First-principles data

Q: What does r²SCAN+rVV10 give for Na3Mn4Te6 in C2/m?
A: The mean Bader basin volume (Na) is 10.1 Å³, the mean Bader basin volume (Mn) is 16.1 Å³ and the mean Bader basin volume (Te) is 47.7 Å³.

Q: What does r²SCAN+U give for PaU₄O₁₀ in I4/m, no. 87?
A: The mean Bader basin volume (Pa) is 15.2 Å³, the mean Bader basin volume (U) is 16.5 Å³ and the mean Bader basin volume (O) is 12.5 Å³.

Q: What does r²SCAN give for Y₂Sc₂Sn₂O in I4/mmm, no. 139?
A: The mean Bader basin volume (Y) is 18.1 Å³, the mean Bader basin volume (Sc) is 11.7 Å³, the mean Bader basin volume (Sn) is 41.1 Å³ and the mean Bader basin volume (O) is 13.2 Å³.

Q: What does r²SCAN give for RbYbP₄O₁₂ in P2₁/c, no. 14?
A: The mean Bader basin volume (Rb) is 26.7 Å³, the mean Bader basin volume (Yb) is 11.8 Å³, the mean Bader basin volume (P) is 2.9 Å³ and the mean Bader basin volume (O) is 15.4 Å³.

Task: estimate the r²SCAN result for Ba₂Sr₅B₄S₁₃ in C2/c, no. 15.
Answer: mean Bader basin volume (Ba) 26.3 Å³, mean Bader basin volume (Sr) 18.9 Å³, mean Bader basin volume (B) 4.1 Å³ and mean Bader basin volume (S) 31.6 Å³

Q: What does r²SCAN give for Hf₃Pt₁₂Sn in P4/mmm, no. 123?
A: The mean Bader basin volume (Hf) is 11.3 Å³, the mean Bader basin volume (Pt) is 17.5 Å³ and the mean Bader basin volume (Sn) is 14.0 Å³.

Task: estimate the r²SCAN result for Sr₂PtZn₂ in C2/m, no. 12.
Answer: mean Bader basin volume (Sr) 21.5 Å³, mean Bader basin volume (Pt) 34.0 Å³ and mean Bader basin volume (Zn) 27.8 Å³

Q: What does r²SCAN give for Y5Mg3 in P4/mmm?
A: The mean Bader basin volume (Y) is 26.8 Å³ and the mean Bader basin volume (Mg) is 32.1 Å³.

Task: estimate the r²SCAN result for HfZr₃Al₈ in R3m, no. 160.
Answer: mean Bader basin volume (Hf) 18.2 Å³, mean Bader basin volume (Zr) 17.4 Å³ and mean Bader basin volume (Al) 17.4 Å³

Q: What does r²SCAN give for Cu2AgGa2 in Cmmm?
A: The mean Bader basin volume (Cu) is 12.6 Å³, the mean Bader basin volume (Ag) is 19.1 Å³ and the mean Bader basin volume (Ga) is 15.8 Å³.

Q: What does r²SCAN give for Cu₃AgAl₂ in C2/c, no. 15?
A: The mean Bader basin volume (Cu) is 14.2 Å³, the mean Bader basin volume (Ag) is 19.6 Å³ and the mean Bader basin volume (Al) is 9.0 Å³.

Task: estimate the r²SCAN result for Y₃Cu₄Al₂ in C2/m, no. 12.
Answer: mean Bader basin volume (Y) 16.1 Å³, mean Bader basin volume (Cu) 22.9 Å³ and mean Bader basin volume (Al) 15.7 Å³